- the reaction Rh(acac)(cod)* → Rh(cyclo[CH2CH2CHCHCH2CHCHCH])(acac)* + H* on Rh(211) precovered with 4.5 Si per nm², 1.78 nm² cell, acac: acetylacetonate, cod: 1,5-cyclooctadiene: harmonic transition-state theory on r2SCAN+rVV10//rev-vdW-DF2 (remark: the same calculation in rev-vdW-DF2 missed its lab check on clean surfaces' barriers; the slab's lower magnetic state isn't used; may be too fast, as any rise to the separated fragments isn't counted) log10 of the forward rate coefficient in s⁻¹ at 200 °C 3.9, log10 of the forward rate coefficient in s⁻¹ at 300 °C 5.5, log10 of the forward rate coefficient in s⁻¹ at 400 °C 6.6, log10 of the reactive uptake coefficient per gas-surface collision at T = 300 °C 0.0
- the reaction RuCl4* + Zn* → RuCl3* + ZnCl* on Ru(0001) precovered with 15.7 Zn per nm², 1.02 nm² cell: harmonic transition-state theory on optB88-vdW//rev-vdW-DF2 (remark: the same calculation in rev-vdW-DF2 missed its lab check on clean surfaces' barriers; the path's real top is probably higher; the barrier may be too low, as DFT didn't follow the whole path; only an estimate, as no saddle converged; may be too fast, as any rise to the separated fragments isn't counted) log10 k$_{fwd}$ (s⁻¹ per site, unit coverages) at 200 °C 9.9, log10 k$_{fwd}$ (s⁻¹ per site, unit coverages) at 300 °C 10.4, log10 k$_{fwd}$ (s⁻¹ per site, unit coverages) at 400 °C 10.8
- CF$_{2}$CCHC(CF$_{2}$)O(ads) → CFCCHC(CF$_{2}$)O(ads) + F(ads) on Al/Cu-terminated θ-CuAl$_{2}$(101): harmonic transition-state theory on rev-vdW-DF2 (remark: this method missed its lab check on barriers) log10 of the forward rate coefficient in s⁻¹ at 200 °C 8.1, log10 of the forward rate coefficient in s⁻¹ at 300 °C 8.8, log10 of the forward rate coefficient in s⁻¹ at 400 °C 9.3
- formation of AlI$_{2}$* and I* from AlI$_{3}$* on the Al/Ir-terminated IrAl(110) slab with Cl preadsorbed at an areal density of 7.8 nm⁻², 1.02 nm² cell: harmonic transition-state theory on optB88-vdW//rev-vdW-DF2 (remark: the same calculation in rev-vdW-DF2 missed its lab check on clean surfaces' barriers; the layer rearranges into a higher form than its reference, and a lower one may exist; the barrier may be too high, as the path starts above the reactants' lowest state; the saddle is mainly another motion than the bond's breaking; may be too fast, as any rise to the separated fragments isn't counted) log10 of the forward rate coefficient in s⁻¹ at 200 °C 5.7, log10 of the forward rate coefficient in s⁻¹ at 300 °C 6.9, log10 of the forward rate coefficient in s⁻¹ at 400 °C 7.7
- reaction SiCl4* → SiCl3* + Cl* on Si-terminated PtSi(011) (axes b < a < c) precovered with 3.8 CH3 per nm², 1.58 nm² cell: harmonic transition-state theory on rev-vdW-DF2 (remark: this method missed its lab check on clean surfaces' barriers; the saddle is mainly another motion than the bond's breaking; may be too fast, as any rise to the separated fragments isn't counted) log10 of the forward rate coefficient in s⁻¹ at 200 °C 7.6, log10 of the forward rate coefficient in s⁻¹ at 300 °C 8.4, log10 of the forward rate coefficient in s⁻¹ at 400 °C 9.0, common logarithm of the reaction probability per surface collision from the gas phase at 300 °C, layer blocking not included -3.9
- splitting of chemisorbed AlH$_{2}$(CH$_{2}$CHCH$_{2}$) into adsorbed AlH(CH$_{2}$CHCH$_{2}$) and a hydrogen adatom on Al-terminated Ni$_{2}$Al$_{3}$(10-11): harmonic transition-state theory on rev-vdW-DF2 (remark: this method missed its lab check on barriers; the barrier may be too low, as DFT didn't follow the whole path) log10 of the forward rate coefficient in s⁻¹ at 200 °C 8.2, log10 of the forward rate coefficient in s⁻¹ at 300 °C 9.2, log10 of the forward rate coefficient in s⁻¹ at 400 °C 9.9, common logarithm of the rate constant of the back reaction in s⁻¹ per site, at 300 °C and unit coverages 6.3, log10 of the reactive uptake coefficient per gas-surface collision at T = 300 °C 0.0
- the reaction Ni(EtCp)2* + O* → Ni(EtCp)* + cyclo[C(CH2CH3)(O)CHCHCHCH]* on Ni(111): harmonic transition-state theory on rev-vdW-DF2 (remark: this method missed its lab check on barriers; the path may rise further; only an estimate, as no saddle converged) log10 k$_{fwd}$ (s⁻¹ per site, unit coverages) at 200 °C 7.1, log10 k$_{fwd}$ (s⁻¹ per site, unit coverages) at 300 °C 8.0, log10 k$_{fwd}$ (s⁻¹ per site, unit coverages) at 400 °C 8.5, common logarithm of the rate constant of the back reaction in s⁻¹ per site, at 300 °C and unit coverages 2.5
- the reaction SiCl3F* → SiCl3* + F* on Si/Ti-terminated Ti5Si3(0001): harmonic transition-state theory on RPBE//rev-vdW-DF2 (remark: the program warned about an electronic state; the barrier may be too low, as DFT didn't follow the whole path) log10 of the forward rate coefficient in s⁻¹ at 200 °C 9.9, log10 of the forward rate coefficient in s⁻¹ at 300 °C 10.4, log10 of the forward rate coefficient in s⁻¹ at 400 °C 10.7, common logarithm of the rate constant of the back reaction in s⁻¹ per site, at 300 °C and unit coverages -2.4, log10 of the reactive uptake coefficient per gas-surface collision at T = 300 °C 0.0
- reaction Al(hfac)Cl* → AlCl* + hfac* on Al/Cu-terminated η2-CuAl(001) (axes b < c < a), hfac: hexafluoroacetylacetonate: harmonic transition-state theory on r2SCAN+rVV10//rev-vdW-DF2 (remark: the same calculation in rev-vdW-DF2 missed its lab check on barriers; the saddle has no imaginary mode on a rigid slab; the barrier may be too low, as DFT didn't follow the whole path) log10 of the forward rate coefficient in s⁻¹ at 200 °C -8.0, log10 of the forward rate coefficient in s⁻¹ at 300 °C -4.2, log10 of the forward rate coefficient in s⁻¹ at 400 °C -1.6, common logarithm of the rate constant of the back reaction in s⁻¹ per site, at 300 °C and unit coverages 7.2
- reaction CoCp(CO)2* → Co(CO)2* + (Cp)* on Co/Si-terminated CoSi(100) precovered with 14.1 Si per nm², 1.56 nm² cell: harmonic transition-state theory on r2SCAN+rVV10//rev-vdW-DF2 (remark: the same calculation in rev-vdW-DF2 missed its lab check on clean surfaces' barriers; the surface itself rearranges; the barrier may be too high, as the path starts above the reactants' lowest state; DFT didn't follow the whole path; the slab's lower magnetic state isn't used; may be too fast, as any rise to the separated fragments isn't counted) log10 of the forward rate coefficient in s⁻¹ at 200 °C 7.4, log10 of the forward rate coefficient in s⁻¹ at 300 °C 8.5, log10 of the forward rate coefficient in s⁻¹ at 400 °C 9.3
- the reaction MoO(C6H6)* → MoO* + C6H6* on Mo(110): harmonic transition-state theory on r2SCAN+rVV10//rev-vdW-DF2 (remark: the same calculation in rev-vdW-DF2 missed its lab check on barriers; an adsorbate's ring lies on the surface, and has nearly left its metal; the saddle has no imaginary mode on a rigid slab) log10 of the forward rate coefficient in s⁻¹ at 200 °C 5.5, log10 of the forward rate coefficient in s⁻¹ at 300 °C 6.8, log10 of the forward rate coefficient in s⁻¹ at 400 °C 7.6
- the reaction CN* → C* + N* on Al/Co-terminated CoAl(110) precovered with 4.4 N per nm², 0.91 nm² cell: harmonic transition-state theory on rev-vdW-DF2 (remark: this method missed its lab check on clean surfaces' barriers; the surface itself rearranges) log10 of the forward rate coefficient in s⁻¹ at 200 °C -9.5, log10 of the forward rate coefficient in s⁻¹ at 300 °C -5.5, log10 of the forward rate coefficient in s⁻¹ at 400 °C -2.8
- reaction Ti(cyclo[CCHCHCHCH])(Cp)* → Ti(Cp)* + cyclo[CCHCHCHCH]* on N/Ti-terminated TiN(100): harmonic transition-state theory on rev-vdW-DF2 (remark: this method missed its lab check on barriers) log10 of the forward rate coefficient in s⁻¹ at 200 °C -3.5, log10 of the forward rate coefficient in s⁻¹ at 300 °C -0.5, log10 of the forward rate coefficient in s⁻¹ at 400 °C 1.6, common logarithm of the rate constant of the back reaction in s⁻¹ per site, at 300 °C and unit coverages 12.6
- CH$_{3}$NH* → CH$_{3}$* + NH* on Pt(111): harmonic transition-state theory on RPBE//rev-vdW-DF2 log10 of the forward rate coefficient in s⁻¹ at 200 °C -6.2, log10 of the forward rate coefficient in s⁻¹ at 300 °C -2.7, log10 of the forward rate coefficient in s⁻¹ at 400 °C -0.3, common logarithm of the rate constant of the back reaction in s⁻¹ per site, at 300 °C and unit coverages -5.6
- the reaction Ni(CH2CHCH2)2* → Ni(CH2CHCH2)(CH2CCH2)* + H* on Si-terminated NiSi2(111) precovered with 5.2 CH2CHCH2 per nm², 1.15 nm² cell: harmonic transition-state theory on RPBE//rev-vdW-DF2 (remark: the surface itself rearranges; it may split as it lands; the layer has a lower arrangement that the search missed; the search may have missed a lower arrangement of the layer; may be too fast, as any rise to the separated fragments isn't counted; the reactant is unbound in this method, so this means little) log10 of the forward rate coefficient in s⁻¹ at 200 °C -27.3, log10 of the forward rate coefficient in s⁻¹ at 300 °C -20.6, log10 of the forward rate coefficient in s⁻¹ at 400 °C -15.9
- reaction Ir(Me-amd)(CO)2* → Ir(Me-amd)(CO)* + CO* on Ir(111) precovered with 11.2 Al per nm², 1.61 nm² cell, Me-amd: N,N'-dimethylacetamidinate: harmonic transition-state theory on optB88-vdW//rev-vdW-DF2 (remark: the same calculation in rev-vdW-DF2 missed its lab check on clean surfaces' barriers; the surface itself rearranges; an adsorbed state may be short-lived; the barrier may be far too high, as the path may not begin at the reactant's lowest pose; the search may have missed a lower arrangement of the layer; may be too fast, as any rise to the separated fragments isn't counted) log10 of the forward rate coefficient in s⁻¹ at 200 °C -3.4, log10 of the forward rate coefficient in s⁻¹ at 300 °C -0.4, log10 of the forward rate coefficient in s⁻¹ at 400 °C 1.8
- Al(C$_{2}$H$_{5}$)$_{3}$* → Al(C$_{2}$H$_{5}$)$_{2}$* + C$_{2}$H$_{5}$* step on a mixed Al/Rh-terminated RhAl(110) slab carrying 3.0 co-adsorbed CH$_{2}$CHCH$_{2}$ per nm², 1.01 nm² cell: harmonic transition-state theory on optB88-vdW//rev-vdW-DF2 (remark: the same calculation in rev-vdW-DF2 missed its lab check on clean surfaces' barriers; it may split as it lands; the barrier may be too high, as the path starts above the reactants' lowest state; no saddle was found on the path; may be too fast, as any rise to the separated fragments isn't counted) log10 of the forward rate coefficient in s⁻¹ at 200 °C 6.3, log10 of the forward rate coefficient in s⁻¹ at 300 °C 7.4, log10 of the forward rate coefficient in s⁻¹ at 400 °C 8.2
- reaction Zr(CH3)2(Cp)* → Zr(CH3)2* + (Cp)* on Al-terminated D023-ZrAl3(110): harmonic transition-state theory on rev-vdW-DF2 (remark: this method missed its lab check on barriers; a much lower path may exist; DFT didn't follow the whole path) log10 of the forward rate coefficient in s⁻¹ at 200 °C -6.5, log10 of the forward rate coefficient in s⁻¹ at 300 °C -2.9, log10 of the forward rate coefficient in s⁻¹ at 400 °C -0.4, common logarithm of the rate constant of the back reaction in s⁻¹ per site, at 300 °C and unit coverages 1.9
- decomposition of RuCl2(CO)3* to RuCl2(CO)2* + CO* on Si-covered Ru/Si-terminated RuSi(110) (CsCl structure type) at 14.4 Si/nm², supercell area of 0.97 nm²: harmonic transition-state theory on optB88-vdW//rev-vdW-DF2 (remark: the same calculation in rev-vdW-DF2 missed its lab check on clean surfaces' barriers; the surface itself rearranges; the barrier may be too high, as the path starts above the reactants' lowest state; only an estimate, as no saddle converged; may be too fast, as any rise to the separated fragments isn't counted) log10 of the forward rate coefficient in s⁻¹ at 200 °C 1.3, log10 of the forward rate coefficient in s⁻¹ at 300 °C 3.1, log10 of the forward rate coefficient in s⁻¹ at 400 °C 4.4
- decomposition of adsorbed HfBr$_{2}$ to adsorbed HfBr and adsorbed Br on silicon-terminated HfSi(210) (indexed with b < c < a): harmonic transition-state theory on optB88-vdW//rev-vdW-DF2 (remark: the same calculation in rev-vdW-DF2 missed its lab check on barriers) log10 of the forward rate coefficient in s⁻¹ at 200 °C 1.1, log10 of the forward rate coefficient in s⁻¹ at 300 °C 3.1, log10 of the forward rate coefficient in s⁻¹ at 400 °C 4.5, common logarithm of the rate constant of the back reaction in s⁻¹ per site, at 300 °C and unit coverages 11.6
- Cl loss from RuCl2(CO)3* to give RuCl(CO)3* and Cl* on the Al-terminated (100) facet of RuAl already carrying 14.9 Al adatoms per nm², supercell area of 1.07 nm²: harmonic transition-state theory on optB88-vdW//rev-vdW-DF2 (remark: the same calculation in rev-vdW-DF2 missed its lab check on clean surfaces' barriers; it may split as it lands; the layer is metastable; a lower path, on which other bonds change too, may exist; may be too fast, as any rise to the separated fragments isn't counted) log10 of the forward rate coefficient in s⁻¹ at 200 °C 5.4, log10 of the forward rate coefficient in s⁻¹ at 300 °C 6.7, log10 of the forward rate coefficient in s⁻¹ at 400 °C 7.6
- the reaction SiH2I2* → SiHI2* + H* on Si-terminated Mo3Si(110) precovered with 7.4 Br per nm², 1.35 nm² cell: harmonic transition-state theory on RPBE//rev-vdW-DF2 (remark: the layer rearranges into a higher form than its reference, and a lower one may exist; only an estimate, as no saddle converged; the reactant is unbound in this method, so this means little) log10 of the forward rate coefficient in s⁻¹ at 200 °C -8.6, log10 of the forward rate coefficient in s⁻¹ at 300 °C -4.9, log10 of the forward rate coefficient in s⁻¹ at 400 °C -2.3
- the reaction Co(CH2CHCH2)(CO)3* → Co(CO)3* + CH2CHCH2* on Si-terminated CoSi2(111) precovered with 2.7 N(CH3)2 per nm², 1.49 nm² cell: harmonic transition-state theory on optB88-vdW//rev-vdW-DF2 (remark: the same calculation in rev-vdW-DF2 missed its lab check on clean surfaces' barriers; the path may rise further; a lower path may have been missed; only an estimate, as no saddle converged; may be too fast, as any rise to the separated fragments isn't counted) log10 of the forward rate coefficient in s⁻¹ at 200 °C 3.1, log10 of the forward rate coefficient in s⁻¹ at 300 °C 4.8, log10 of the forward rate coefficient in s⁻¹ at 400 °C 6.1, common logarithm of the reaction probability per surface collision from the gas phase at 300 °C, layer blocking not included -4.7
- Ni(PF$_{3}$)$_{4}$* → Ni(PF$_{3}$)$_{3}$* + PF$_{3}$* on H-precovered (11.0 nm⁻²) Al/Ni-terminated NiAl(110), 1.64 nm² cell: harmonic transition-state theory on optB88-vdW//rev-vdW-DF2 (remark: the same calculation in rev-vdW-DF2 missed its lab check on clean surfaces' barriers; may be too fast, as any rise to the separated fragments isn't counted) log10 of the forward rate coefficient in s⁻¹ at 200 °C 1.2, log10 of the forward rate coefficient in s⁻¹ at 300 °C 3.5, log10 of the forward rate coefficient in s⁻¹ at 400 °C 5.1, common logarithm of the reaction probability per surface collision from the gas phase at 300 °C, layer blocking not included -7.5
- SiH$_{3}$Cl* → SiH$_{2}$Cl* + H* step on RhSi(011) with Si termination, MnP prototype, axes b < a < c, and 15.2 F per nm² preadsorbed, 1.58 nm² cell: harmonic transition-state theory on rev-vdW-DF2 (remark: this method missed its lab check on clean surfaces' barriers; the surface itself rearranges; the layer rearranges into a lower form than its reference; an adsorbed state may be short-lived; the layer has a lower arrangement that the search missed; counts from the reactant's rearranged layer; the top may be too high, as its layer is in a higher form than the reactant's; may include a further rebuilding of the surface; the layer is metastable; a lower path, on which other bonds change too, may exist; only an estimate, as no saddle converged; may be too fast, as any rise to the separated fragments isn't counted; a reactant or product has no intact minimum) log10 of the forward rate coefficient in s⁻¹ at 200 °C -9.7, log10 of the forward rate coefficient in s⁻¹ at 300 °C -6.2, log10 of the forward rate coefficient in s⁻¹ at 400 °C -3.8
- reaction Hf(NH2)CpCl2* → Hf(HCl)Cp(NH)Cl* on Hf/N-terminated HfN(100): harmonic transition-state theory on rev-vdW-DF2 (remark: this method missed its lab check on barriers; probably too high; no saddle, and the path may rise further) log10 of the forward rate coefficient in s⁻¹ at 200 °C -12.9, log10 of the forward rate coefficient in s⁻¹ at 300 °C -8.1, log10 of the forward rate coefficient in s⁻¹ at 400 °C -4.7, log10 of the reverse rate constant in s⁻¹ at 300 °C 13.1
- hydrogen loss from adsorbed Si$_{3}$H$_{8}$ (Si$_{3}$H$_{8}$* → SiH$_{3}$SiH$_{2}$SiH$_{2}$* + H*) on the Si-terminated C54-TiSi$_{2}$(111) slab carrying 4.4 preadsorbed CH$_{3}$CH(CH$_{3}$)O/nm², 1.36 nm² cell: harmonic transition-state theory on rev-vdW-DF2 (remark: this method missed its lab check on clean surfaces' barriers; the surface itself rearranges; the layer rearranges into a lower form than its reference; an adsorbed state may be short-lived; it may split as it lands; the layer has a lower arrangement that the search missed; the saddle has no imaginary mode on a rigid slab; counts from the reactant's rearranged layer; the top may be too high, as its layer is in a higher form than the reactant's; the search may have missed a lower arrangement of the layer; the barrier may be too low, as DFT didn't follow the whole path) log10 of the forward rate coefficient in s⁻¹ at 200 °C -11.3, log10 of the forward rate coefficient in s⁻¹ at 300 °C -7.8, log10 of the forward rate coefficient in s⁻¹ at 400 °C -5.3
- reaction SiHC(CH3)(NCH3)2* → Me-amd* + SiH* on Ni/Si-terminated NiSi(010) (axes b < a < c), Me-amd: N,N'-dimethylacetamidinate: harmonic transition-state theory on r2SCAN+rVV10//rev-vdW-DF2 (remark: the same calculation in rev-vdW-DF2 missed its lab check on barriers) log10 of the forward rate coefficient in s⁻¹ at 200 °C 9.1, log10 of the forward rate coefficient in s⁻¹ at 300 °C 9.8, log10 of the forward rate coefficient in s⁻¹ at 400 °C 10.3, common logarithm of the rate constant of the back reaction in s⁻¹ per site, at 300 °C and unit coverages -0.3
- MoI$_{4}$* → MoI$_{3}$* + I* on tetragonal MoSi$_{2}$(112), Si-terminated, 4.0 N(CH$_{3}$)$_{2}$ nm⁻² precoverage, 1.24 nm² cell: harmonic transition-state theory on rev-vdW-DF2 (remark: this method missed its lab check on clean surfaces' barriers; it may split as it lands; the saddle has no imaginary mode on a rigid slab; the layer rearranges into a higher form than its reference, and a lower one may exist; may be too fast, as any rise to the separated fragments isn't counted) log10 of the forward rate coefficient in s⁻¹ at 200 °C 2.0, log10 of the forward rate coefficient in s⁻¹ at 300 °C 3.8, log10 of the forward rate coefficient in s⁻¹ at 400 °C 5.0
- reaction ScI3* + SiH3* → ScI2* + SiH3I* on Sc/Si-terminated ScSi(010) (axes c < a < b): harmonic transition-state theory on rev-vdW-DF2 (remark: this method missed its lab check on barriers; the barrier may be too low, as DFT didn't follow the whole path; the path's real top is probably higher; only an estimate, as no saddle converged) log10 k$_{fwd}$ (s⁻¹ per site, unit coverages) at 200 °C -4.0, log10 k$_{fwd}$ (s⁻¹ per site, unit coverages) at 300 °C -1.0, log10 k$_{fwd}$ (s⁻¹ per site, unit coverages) at 400 °C 1.2
- reaction SiH3N(CH3)2* → N(CH3)2* + SiH3* on Si-terminated NbSi2(10-12) precovered with 3.9 N(CH3)2 per nm², 1.53 nm² cell: harmonic transition-state theory on optB88-vdW//rev-vdW-DF2 (remark: the same calculation in rev-vdW-DF2 missed its lab check on clean surfaces' barriers; an adsorbed state may be short-lived; the layer rearranges into a higher form than its reference, and a lower one may exist; the barrier may be far too high, as the top wasn't joined to the reactant; a lower path, on which other bonds change too, may exist; no saddle, as the path falls straight to the products; may be too fast, as any rise to the separated fragments isn't counted) log10 of the forward rate coefficient in s⁻¹ at 200 °C -5.7, log10 of the forward rate coefficient in s⁻¹ at 300 °C -3.1, log10 of the forward rate coefficient in s⁻¹ at 400 °C -1.2
- H$_{2}$* → 2 H* on the (110) facet of Al$_{3}$Ti, Al-terminated and precovered with 17.1 Al per nm², 1.4 nm² cell: harmonic transition-state theory on optB88-vdW//rev-vdW-DF2 (remark: the same calculation in rev-vdW-DF2 missed its lab check on clean surfaces' barriers; DFT didn't follow the whole path) log10 of the forward rate coefficient in s⁻¹ at 200 °C 0.3, log10 of the forward rate coefficient in s⁻¹ at 300 °C 1.9, log10 of the forward rate coefficient in s⁻¹ at 400 °C 3.1, common logarithm of the rate constant of the back reaction in s⁻¹ per site, at 300 °C and unit coverages 6.4, log10 of the reactive uptake coefficient per gas-surface collision at T = 300 °C -9.2